First-principles data

Compound & Space group & Case & Method & Remark & Result \\
\hline
AgBO2 & I-42d & (110) surface, 4.9 Å film & DFT-HSE06 & - & electron affinity 2.98 eV \\
MgAg2SiTe4 & I-42m & - & SCAN & - & computed E_gap 0.89 eV \\
InGaTe3(001) surface & P21/c & 16.6 Å film & DFT-HSE06 & - & electron affinity 4.11 eV \\
Ti2AgAl3 & P3m1 & Mn_Ti defect (site 2 of 2), 1 in 8 & HSE12s & - & DOS spin polarization near EF 3.28 %; total spin moment ms of the cell 4.642 μ_B; largest single-site spin moment (m_max) 4.365 μ_B \\
MgVO3 & Cmcm & - & r²SCAN+D3(BJ)-ATM & - & largest single-site spin moment (m_max) 0.789 μ_B \\
NbMoCr4 & F-43m & - & MS-PBEl & - & computed E_gap 0.00 eV \\
ilmenite NiTiO3 & - & Bi_Ti defect, 1 in 8 & DFT-PBEsol & not the ground state & total spin moment ms of the cell 15.02 μ_B; largest single-site spin moment (m_max) 1.495 μ_B \\
ordered Zr0.6Ti0.4S2 & C2/m & 2D form, 1 layer & HSE06+D3(BJ) & - & VBM depth below vacuum 6.83 eV \\
W6Ag & R-3 & - & TM & - & computed E_gap 0.00 eV \\
Cd3O2S & Cc & (010) surface, 17.0 Å film & DFT-r2SCAN & - & electron affinity 5.37 eV \\
ordered HfNbSe0.5S1.5Te2 & P1 & - & HSE06+D3(BJ) & doubtful: the average over energy may be far from the value at the Fermi level itself, and can even change the other way & electronic density of states near the Fermi level (within about 0.4 eV) 0.395 states/eV per atom \\
SrNiO3 & R-3m & - & DFT-HSE06 & - & computed E_gap 0.00 eV \\
MnAu5Cu2 & Pbam & - & DFT-PBEsol & - & electronic density of states near the Fermi level (within about 0.4 eV) 0.362 states/eV per atom; DOS spin polarization near EF -22.67 %; largest single-site spin moment (m_max) 3.906 μ_B \\
Ti3Ni2(101) surface & P4/mmm & 8.7 Å film & DFT-PBEsol & - & work function φ 4.09 eV \\
zeta′-Au5Sn & - & Co_Sn defect, 1 in 4 & DFT-PBEsol & doubtful & ΔE_sub 1.55 eV \\
Sc4InAlN6 & Pmm2 & Sb substituting for N (site 1 of 6), 1 in 24 & mTASK & - & computed maximum gap around the Fermi energy 1.421 eV; computed HOMO-LUMO energy gap ΔEHL 1.421 eV \\
RuNi2Pt3 & Amm2 & - & DFT-PBEsol & - & heat of formation 0.03 eV per atom \\
SnBr2 & P-3m1 & 2D form, 4 layers & r²SCAN+rVV10 & - & avg. NN distance rNN 2.997 Å; geometric thickness (center to center of the outermost atoms) 22.48 Å; avg. interlayer spacing 6.370 Å \\
Ta2MoGe2Si4 & C2 & (001) surface, 19.8 Å film & DFT-HSE06 & - & work function φ 4.20 eV \\
Ga2Al2N3P & R3m & (11-20) surface, 8.2 Å film & DFT-r2SCAN & - & computed E_gap 1.01 eV \\
InSb3S2Te4 & P1 & 2D form, 2 layers & vdW-DF & - & effective mass of electrons 0.39 m₀ \\
ordered CaNbSn0.5Ge0.5 & Cmcm & - & vdW-DF2 & doubtful: it includes the strain energy of another functional's geometry & energy relative to the composition-weighted average of CaNbGe and CaNbSn in their I4/mmm forms 17.38 meV atom⁻¹ \\
Pb4SnSe2Te3 & Fmm2 & - & GAM & - & computed maximum gap around the Fermi energy 0.498 eV; computed HOMO-LUMO energy gap ΔEHL 0.498 eV \\
AgSnBi & R-3m & - & DFT (LDA) & - & cell volume per atom 27.6 Å³/atom \\
La2RhPtZn4 & Amm2 & Va_La[0] defect (17-fold site), 32-atom cell & r²SCAN+SOC & - & electronic density of states near the Fermi level (within about 0.4 eV) 0.483 states/eV per atom \\
HfTa2SnSe8 & P2/m & - & HSE06+D3(BJ) & - & electronic density of states near the Fermi level (within about 0.4 eV) 0.165 states/eV per atom \\
Rh4Co(10-11) surface & R-3m & 4.6 Å film & BEEF-vdW & - & net magnetic moment μ 0.51 μB/atom \\
YGaN2 & P3m1 & - & TM & doubtful & hole eff. mass (directional harmonic avg.) 1.723 m₀ \\
CoFe & Pm-3m & (110) surface, 9.9 Å film & DFT-PBEsol & - & avg. NN distance rNN 2.385 Å; slab thickness between the outermost nuclei 7.981 Å; smallest interatomic separation 2.326 Å \\
MnNi4Si4Ge2 & C2 & - & DFT-r2SCAN & - & heat of formation -0.17 eV per atom \\
Sc2Pd2Ge(110) surface & C2/c & 9.5 Å film & r²SCAN+D3(BJ)+SOC & - & electronic density of states near the Fermi level (within about 0.2 eV) 0.612 states/eV per atom \\
Ti2MnFePt2Al2 & P-4m2 & Ru_Fe defect, 1 in 4 & PBEsol+DMFT & - & maximum long-time d-shell magnetic moment in the paramagnetic phase 1.397 μ_B; maximum short-time (τ = 0) d-shell moment 1.985 μ_B \\